First-principles data

compound	symmetry	system	functional	Néel point calculated by the linear-response method [K]	measured
CsFe$_{5}$S$_{12}$Zn$_{4}$	P1	transition: Néel	r²SCAN linear response, Monte Carlo	692	-
B$_{6}$CeFeMn	Imm2	transition: Néel	r²SCAN linear response, Monte Carlo	729	-
TlMg2OsO6	C2	transition: Néel	r²SCAN linear response, Monte Carlo	146	-
T-La2CuO4	I4/mmm	-	r²SCAN linear response, Monte Carlo	251	Néel temperature = 325 K (K2NiF4 type)
Bi$_{3}$O$_{7}$W	C2	-	r²SCAN linear response, Monte Carlo	42	-
Ca$_{2}$CuFe$_{2}$O$_{7}$Sr	P4/mmm	transition: Néel	r²SCAN+U linear response, Monte Carlo	509	-